Computed values

(0001)-oriented hexagonal La₂O₃ with a hydroxyl-terminated surface carrying 10.0 OH sites per nm², reaction O-H* + Hf(NMe2)4 → O-Hf(NMe2)3* + HNMe2 (Hf(NMe2)4 = tetrakis(dimethylamido)hafnium), supercell area of 1.20 nm²
functional: ωB97M-V//r2SCAN+rVV10
remark: r2SCAN+rVV10 missed its lab check on barriers; a lower path may exist; other bonds change too; the slab has a lower form; the surface has many forms, and lower ones may exist
E_TS relative to the separated reactants: -1.65 eV